Simulation summary

Q: What does r2SCAN meta-GGA give for NaLi2Ru6O12 (P-6)?
A: The magnetization is 0.050 T and the spin polarization P at the Fermi energy is -32 %.